Simulation summary

Q: What does PBE give for MnP-type CrP (Pnma) (-4.5% biaxial strain in the (100) plane)?
A: The electronic DOS in a window of about ±0.2 eV centered on the Fermi energy is 0.777 states/eV per atom, the strain-induced change in total energy is 61.80 meV/atom and the avg. in-plane stress (+ = tension) is -19.08 GPa.